{"formula": "wurtzite polymorph of ZnO", "case": "(0001) epitaxial film, in-plane biaxial strain -1%", "xc": "LDA", "remark": "not checked against measurements", "static permittivity perpendicular to c (at fixed strain)": 9.23, "static permittivity along c (at fixed strain)": 9.91}
{"formula": "wurtzite Al0.67Sc0.33N containing 16.7 at.% yttrium relative to total cations", "case": "(0001) epitaxial film, 0% biaxial strain, alloy modeled by one Al24Sc16Y8N48 SQS", "xc": "LDA", "remark": "not checked against measurements", "static permittivity perpendicular to c (at fixed strain)": 11.05, "static permittivity along c (at fixed strain)": 17.16}
{"formula": "wurtzite-type AlN with Sc substituting 41.7% of the cations in c-axis-oriented columns", "case": "supercell of Al28Sc20N48, σ_ij = 0 for all components", "xc": "PBEsol", "static permittivity perpendicular to c (at fixed strain)": 10.47, "static permittivity along c (at fixed strain)": 15.57}
{"formula": "C/O co-substituted wurtzite-type AlN with anion fractions x_C = 4.17% and x_O = 4.17%", "case": "supercell of Al48C2N44O2, σ_ij = 0 for all components", "xc": "PBEsol", "static permittivity perpendicular to c (at fixed strain)": 8.48, "static permittivity along c (at fixed strain)": 10.30}
{"formula": "(Zn, Ta)-codoped w-GaN with Zn on 16.7% and Ta on 8.33% of cation sites", "case": "unstressed, disorder represented by a single Ga36Zn8Ta4N48 quasirandom cell", "xc": "HSE06", "remark": "not checked against measurements", "static permittivity perpendicular to c (at fixed strain)": 10.23, "static permittivity along c (at fixed strain)": 11.55}
{"formula": "(Ca, Hf)-codoped w-AlN with Ca on 8.33% and Hf on 8.33% of cation sites", "case": "(0001) epitaxial film, +3% biaxial strain, alloy modeled by one Al40Ca4Hf4N48 SQS", "xc": "PBEsol", "remark": "not checked against measurements", "static permittivity perpendicular to c (at fixed strain)": 9.85, "static permittivity along c (at fixed strain)": 13.12}
{"formula": "(Na, In)-codoped w-ZnO with Na on 8.33% and In on 8.33% of cation sites", "case": "unstressed, disorder represented by a single Zn40Na4In4O48 quasirandom cell", "xc": "HSE06", "remark": "not checked against measurements", "static permittivity perpendicular to c (at fixed strain)": 8.37, "static permittivity along c (at fixed strain)": 9.60}
{"formula": "wurtzite GaN containing 41.7 at.% scandium relative to total cations", "case": "(0001) epitaxial film, -1% biaxial strain, alloy modeled by one Ga28Sc20N48 SQS", "xc": "PBEsol", "remark": "not checked against measurements", "static permittivity perpendicular to c (at fixed strain)": 11.32, "static permittivity along c (at fixed strain)": 13.78}
{"formula": "wurtzite AlN with Hf on 4.17% of the cation sites and C on 4.17% of the anion sites", "case": "stress-free, one quasi-random Al46Hf2C2N46 cell", "xc": "PBEsol", "static permittivity perpendicular to c (at fixed strain)": 8.71, "static permittivity along c (at fixed strain)": 12.03}
{"formula": "Hf-doped wurtzite AlN with Hf on 6.25% of cation sites and charge-compensating vacancies on 2.08% of cation sites", "case": "(0001) epitaxial film, +2% biaxial strain, alloy modeled by one Al44Hf3N48 SQS", "xc": "r2SCAN+rVV10", "remark": "not checked against measurements", "static permittivity perpendicular to c (at fixed strain)": 8.56, "static permittivity along c (at fixed strain)": 10.62}
{"formula": "wurtzite Al0.83Sc0.17N with Y on 16.7% of the cation sites", "case": "stress-free, one quasi-random Al32Sc8Y8N48 cell", "xc": "PBEsol", "static permittivity perpendicular to c (at fixed strain)": 10.57, "static permittivity along c (at fixed strain)": 13.90}
{"formula": "(Mg, Hf)-codoped w-GaN with Mg on 8.33% and Hf on 8.33% of cation sites", "case": "(0001) epitaxial film, -2% biaxial strain, alloy modeled by one Ga40Mg4Hf4N48 SQS", "xc": "PBEsol", "remark": "not checked against measurements", "static permittivity perpendicular to c (at fixed strain)": 10.03, "static permittivity along c (at fixed strain)": 11.96}